{"formula": "AlTe", "sg": "C2/m", "xc": "r²SCAN+rVV10", "density [g/cm³]": 4.02, "energy above competing phases [meV/atom]": 48, "cohesive energy [eV/atom]": 3.52}
{"formula": "BaSiSe3", "sg": "Pnma", "xc": "evGW0 from r²SCAN", "least direct gap by evGW0 [eV]": 3.60}
{"formula": "neodymium sesquioxide", "sg": "R-3c", "xc": "hybrid DFT (HSE06)", "density [g/cm³]": 6.72, "energy above competing phases [meV/atom]": 54, "experiment": "Nd2O3 (P-3m1): density 7.24 g/cm³ (293 K)"}
{"formula": "ordered In0.5Al0.5P", "sg": "Pna21", "xc": "HSEsol", "volume [Å³/atom]": 22.4}
{"formula": "HfGe2O6(100) surface", "sg": "C2/c", "xc": "r²SCAN+rVV10", "remark": "about 0.7 eV less on a face of like energy", "semilocal electron affinity [eV]": 3.66, "semilocal ionisation energy [eV]": 8.31}
{"formula": "AgCuZnSiS4", "sg": "I-4", "case": "face: (0 0 1)", "xc": "r²SCAN+rVV10", "surface energy of the lowest termination of (001) [J/m²]": 0.69}
{"formula": "Y3CTe", "sg": "Pm-3m", "xc": "r²SCAN+rVV10", "density [g/cm³]": 5.87, "energy above competing phases [meV/atom]": 252, "cohesive energy [eV/atom]": 5.33, "states at Fermi level [per eV per atom]": 0.63}
{"formula": "K2Pb2O3", "sg": "I213", "xc": "hybrid DFT (HSE06)", "calculated least direct gap [eV]": 2.36}
{"formula": "Ca4HfP2Se3", "sg": "R-3m", "xc": "evGW0", "calculated band gap [eV]": 1.01}
{"formula": "Zr2SbO2", "sg": "I4/mmm", "xc": "DFT (r2SCAN)", "density [g/cm³]": 7.07, "cohesive energy [eV/atom]": 6.42, "states at Fermi level [per eV per atom]": 0.303}
{"formula": "pseudobrookite Sc2TiO5(110) surface", "case": "against: GaAs", "xc": "band alignment (HSE06, as a correction to r²SCAN)", "barrier for electrons from GaAs by HSE06 [eV]": 1.51, "barrier for holes from GaAs by HSE06 [eV]": 2.12, "limiting barrier from GaAs by HSE06 at the most stable face [eV]": 1.51}
{"formula": "PrNi2As2(111) surface", "sg": "P4/nmm", "case": "no spin", "xc": "DFT (r2SCAN)", "surface energy [J/m2]": 1.09}
{"formula": "Y2AuAlO5", "sg": "P31m", "xc": "DFT (r2SCAN)", "volume [Å³/atom]": 13.7}
{"formula": "TbNi3GaB", "sg": "P6/mmm", "xc": "DFT (r2SCAN)", "remark": "4f levels left out", "calculated band gap [eV]": 0.00}
{"formula": "Co10As3", "sg": "P63/mmc", "xc": "DFT (r2SCAN)", "largest atomic moment [μB]": 1.89, "magnetisation [T]": 1.15, "size of the spin polarisation at Fermi level [%]": 63, "lead of parallel spins over the best other order [meV per magnetic atom]": 85}
{"formula": "BaHfZr5Pb", "sg": "Cmcm", "xc": "DFT (r2SCAN)", "density [g/cm³]": 7.44, "energy above competing phases [meV/atom]": 91, "cohesive energy [eV/atom]": 5.08, "states at Fermi level [per eV per atom]": 1.07}